DFT results

formula & symmetry & theory & mean atomic volume [A^3/atom] \\
\hline
Cs2GeTe3O12 & No. 166 & r2SCAN & 14.2 \\